Compound & Space group & Case & Functional & Remark & Isotropic hf interaction constant a of ⁶⁹Ga [MHz] & Anisotropic part (A∥ − a_iso)/2 of the ⁶⁹Ga hyperfine interaction [MHz] \\
\hline
ZnGaInO₄ & P2/m & Al dopant on a Ga site adjacent to a N dopant on an O site (Al(Ga)–N(O)), Ga and Zn ordered in rows, charge +2, spin 1/2, on the O site with 2 Ga and 2 Zn at a mean 1.99 Å, about Cs symmetry, nucleus: Ga with 5 O at 1.87 to 2.17 Å, 4.23 Å from the atom with the most spin, mean of 2 alike & PBEsol on HSE06 geometries & the isotropic part lacks core polarization & -3.38 & 0.17 \\
beta-Ga₂O₃ & C2/m & Cu dopant on a Ga site (Cu(Ga)), charge +1, spin 3/2, on the Ga site with 6 O at a mean 2.00 Å, about Cs symmetry, nucleus: Ga with 4 O at 1.82 to 1.89 Å, 3.4 Å from the atom with the most spin, mean of 2 alike & PBEsol on HSE06 geometries & not a gapped ground state in this method; the isotropic part lacks core polarization & -12.2 & 0.77 \\
wurtzite GaN & P63mc & N on Ga's site, charge +3, spin 1/2, about Cs symmetry, nucleus: Ga with 4 N at 1.94 to 1.96 Å, 4.73 Å from the atom with the most spin, mean of 2 alike & r2SCAN on HSE06 geometries & the isotropic part lacks core polarization; in a test radical the isotropic part was over 25% off the all-electron value & 0.94 & 2.56 \\
GaAs & - & F dopant on an As site (F(As)), charge +1, spin 1/2, about Cs symmetry, nucleus: Ga with 4 As at 2.45 to 2.47 Å, 4.06 Å from the atom with the most spin & PBEsol on HSE06 geometries & this charge is never the stable one; the isotropic part lacks core polarization & 95.6 & 4.20 \\
zinc-blende GaP & F-43m & vacancy of P, charge +2, spin 1/2, about C3v symmetry, nucleus: Ga with 4 P at 2.35 to 2.40 Å, 6.84 Å from the atom with the most spin, mean of 3 alike & r2SCAN on HSE06 geometries & this charge is never the stable one; rough, as it's sensitive to the k-mesh; the isotropic part lacks core polarization; in a test radical the isotropic part was over 25% off the all-electron value & 6.85 & 1.38 \\